Simulation summary

Crystal, Symmetry, System, Method, Result
tetragonal Ca2ZnGa7, P-4m2, "neutral gallium-on-calcium antisite (Ga_Ca), 30-atom simulation cell", r2SCAN, mean outward relaxation of the nearest neighbours around the defect -0.011 angstrom; displacement d_max of the most displaced host atom 0.039 angstrom
V3Al, Cmmm, -, WC, density of electronic states g(E) within roughly 0.4 eV on either side of the Fermi level 1.192 states/eV per atom